DFT results

Task: estimate the PBEsol result for Sc2InN3 (C2/m, monoclinic).
Answer: m_e* 0.40 m0

Q: What does PBEsol give for MgSn2O5 (Cmcm) (at 5 GPa)?
A: The m_e* is 0.28 m0.

Q: What does PBEsol give for AgZn2InS4 (I-42m, tetragonal)?
A: The m_e* is 0.13 m0.

Q: What does r2SCAN give for Mg2GeO4 (P-3m1)?
A: The m_e* is 0.40 m0.

Q: What does RPBE+D3 give for CuSbTe2 (Pnma, orthorhombic) (remark: doubtful: the gap is so narrow that the bands may be inverted)?
A: The m_e* is 0.33 m0.

Task: estimate the r2SCAN result for KCu2BN2 (I4/mmm, tetragonal).
Answer: m_e* 0.48 m0

Q: What does LDA give for Rb2PdC2 (P-3m1, trigonal)?
A: The m_e* is 0.41 m0.

Task: estimate the PBEsol result for MgZn4O5 (C2/m) (-1% biaxial strain in the (001) plane).
Answer: m_e* 0.22 m0

Q: What does r2SCAN give for spinel Y2CdS4 (Fd-3m) (+1.5% biaxial strain in the (001) plane)?
A: The m_e* is 0.26 m0.

Task: estimate the PBEsol result for ordered Ge0.2Si0.8C (P3m1, trigonal) ((0001) plane strained biaxially by -0.5%).
Answer: m_e* 0.34 m0

Q: What does PBEsol give for GeSi2N4 (Pm) (+1.5% biaxial strain in the (100) plane, other dimensions held)?
A: The m_e* is 0.38 m0.

Task: estimate the PBE result for orthorhombic CrVO4 (Cmcm, orthorhombic) (-0.5% [001] uniaxial strain).
Answer: m_e* 1.96 m0

Task: estimate the PBE result for Ga5AlP2As4 (R3, rhombohedral) (at a pressure of 6 GPa).
Answer: m_e* 0.13 m0

Q: What does PBEsol give for zinc-blende AlAs (F-43m, cubic) (+0.75% [111] uniaxial strain) (remark: doubtful: the result may have an error that comes from the set-up or the analysis)?
A: The m_e* is 0.31 m0.
Measurements on unstrained AlAs (zincblende, F-43m) find an electron mass of 0.35 m_e (X minimum).

Task: estimate the LDA result for GaAl2B2As5 (Imm2, orthorhombic).
Answer: m_e* 0.36 m0

Task: estimate the PBEsol+D3(BJ) result for CdI2-type MgCl2 ((0001) plane strained biaxially by +1.5%).
Answer: m_e* 0.36 m0

Task: estimate the PBEsol result for AlBN2 (P-4m2, tetragonal) ((100) plane strained biaxially by -1%).
Answer: m_e* 0.42 m0

Q: What does PBE give for Hf2TiVO8 (Cm, monoclinic) (remark: doubtful)?
A: The m_e* is 6.41 m0.

Task: estimate the LDA result for In6AlBN8 (P-42m, tetragonal) (remark: doubtful: the gap is so narrow that the bands may be inverted).
Answer: m_e* 0.09 m0

Task: estimate the PBE result for Li16Nb2N8O (R-3, rhombohedral) ((0001) plane strained biaxially by -0.8%).
Answer: m_e* 1.04 m0

Q: What does GLLB-SC give for Al6P3As2Sb (C2, monoclinic)?
A: The m_e* is 0.30 m0.

Q: What does r²SCAN+D3(BJ) give for WMo3S6Se2 (Cm) (remark: doubtful)?
A: The m_e* is 0.59 m0.

Q: What does PBE+D3(BJ) give for W4S7Te (Cm) (-1.6% uniaxial strain along [100])?
A: The m_e* is 0.54 m0.

Q: What does PBE give for HfOS (P213, cubic) (remark: doubtful: the k-points may have missed a band edge, or a crossing of bands)?
A: The m_e* is 1.04 m0.

Q: What does PBE give for Pb7S2Se5 (R-3m, rhombohedral) (remark: doubtful)?
A: The m_e* is 0.14 m0.

Task: estimate the PBE result for Pb2SnZr3O9 (P4/mmm, tetragonal) (remark: doubtful).
Answer: m_e* 0.27 m0

Task: estimate the optB88-vdW result for wurtzite AlSb (P63mc, hexagonal) ((0001) plane strained biaxially by +0.75%).
Answer: m_e* 0.15 m0
As measured, unstrained AlSb (F-43m) has an electron mass of 0.39 m_e (300 K).

Q: What does AM05 give for RbLaHf2S6 (P4/mmm, tetragonal)?
A: The m_e* is 0.24 m0.

Q: What does rev-vdW-DF2 give for ordered Sn0.5Ge0.5S (P4mm, tetragonal) (remark: doubtful: the gap is so narrow that the bands may be inverted)?
A: The m_e* is 0.30 m0.

Task: estimate the PBE+D3(BJ) result for NaLiB2O4 (I-4, tetragonal) (-1.2% [110] uniaxial strain) (remark: doubtful: the cell isn't fully relaxed).
Answer: m_e* 0.65 m0

Task: estimate the PBE result for LaYO3 (P3m1, trigonal) (-2.25% [1-100] uniaxial strain) (remark: doubtful: the k-points may have missed a band edge, or a crossing of bands).
Answer: m_e* 1.02 m0

Task: estimate the PBEsol result for Ca6HfO8 (Fm-3m, cubic).
Answer: m_e* 0.68 m0